formula  space group  theory  elastic constant C$_{44}$ [GPa]  Poisson's ratio ν$_H$ in the Hill approximation  aggregate compressional wave velocity V$_P$ [km/s]  transverse acoustic velocity v$_T$ in polycrystalline form [km/s]  Θ$_D$ (elastic) [K]
BiGaTe$_2$  R$\bar{3}$m  MACE-MPA-0 (machine-learned potential)  28.95  0.263  2.759  1.565  162.9